Calculated properties

Mo growth on Mo(110) by thermal ALD, half-cycle A: MoF6, half-cycle B: Si2H6, doses: 10 Pa for 2 s then 100 Pa for 10 s, with 5 s purges by a mean-field microkinetic model on r2SCAN+rVV10//rev-vdW-DF2 (worse than guessing on published processes) (remark: this model missed its lab check; some by-products' volatility is assumed; self-limited growth) -> net Mo growth per cycle at 200 °C 2.9 atoms/nm², net Mo growth per cycle at 300 °C 7.7 atoms/nm², net Mo growth per cycle at 400 °C 11 atoms/nm²
thermal ALD of Mo3Si on Si-terminated Mo3Si(110) from Mo((CH3)3CN)2(N(CH3)2)2, then SiH3Cl, doses: 10 Pa for 2 s then 100 Pa for 10 s, with 5 s purges by a mean-field microkinetic model on rev-vdW-DF2 (worse than guessing on published processes) (remark: this model missed its lab check; growth from the precursor alone may be false; the model has no sink for the precursor's carbon, so any that stays limits growth; some by-products' volatility is assumed; saturation is unsure, as dense layers rebuild the surface; no growth of Mo3Si, with solid Si3N4 favoured; that may be false, as this functional puts deposition too far uphill; not yet steady) -> net Mo growth per cycle at 200 °C 0.0065 atoms/nm², net Si growth per cycle at 200 °C 0.013 atoms/nm²
thermal ALD, film: MoSi2, starting surface: tetragonal MoSi2(112), Si-terminated, pulse sequence: MoOCl4, SiH3N(CH3)2, doses: 10 Pa for 2 s then 100 Pa for 10 s, with 5 s purges by a mean-field microkinetic model on r2SCAN+rVV10//rev-vdW-DF2 (worse than guessing on published processes) (remark: this model missed its lab check; some by-products' volatility is assumed; saturation is unsure, as dense layers rebuild the surface; no growth of MoSi2, with solid SiO2 favoured; that may be false, as this functional puts deposition too far uphill) -> net Mo growth per cycle at 100 °C 0.00 atoms/nm², net Si growth per cycle at 100 °C 0.00 atoms/nm², net Mo growth per cycle at 200 °C 0.00 atoms/nm², net Si growth per cycle at 200 °C 0.00 atoms/nm², net Mo growth per cycle at 400 °C 0.00 atoms/nm², net Si growth per cycle at 400 °C 0.00 atoms/nm²